{"compound": "a-InGaZnO (In:Ga:Zn = 4:1:1)", "system": "O atom (bonded to 2 In and 1 Ga; 3.23 Å from the defect) at interstitial H (charge -1; as H on metal; nearest metals In at 1.9 Å, In at 2.2 Å, In at 2.5 Å, In at 2.6 Å and Zn at 3.2 Å)", "method": "LAK on r2SCAN geometries", "remark": "such values missed their lab check; a learned potential made the glass; usually not the lowest form at this charge; includes a lasting rearrangement of the glass", "oxygen-17 quadrupolar coupling C_Q [MHz]": 4.78}
{"compound": "InGaZnO4 in a low-density amorphous state at 4.75 g/cm³", "system": "O atom (bonded to 1 In, 1 Ga and 1 Zn; 3.75 Å from the defect) at interstitial H (charge -1; as H on metal; nearest metals Ga at 1.7 Å, Zn at 1.7 Å, Zn at 3.4 Å, In at 3.6 Å and Zn at 3.6 Å)", "method": "HSE06 on r2SCAN geometries", "remark": "such values missed their lab check; a learned potential made the glass; usually not the lowest form at this charge", "oxygen-17 quadrupolar coupling C_Q [MHz]": 5.37}